Simulation summary

We ran r²SCAN+rVV10 on a F-43m InSb (100)/Pnnm CaBr2 (010) junction and found that its W_sep is 0.21 J m⁻², its shortest nearest-neighbor distance across the interface is 2.85 Å and its interfacial dipole shift is -0.56 eV.

When a Pm-3m LaMg (100)/F-43m HfPdSn (100) junction is calculated with r²SCAN+rVV10 (remark: this method failed a lab check: work of separation), the W_sep is 2.17 J m⁻².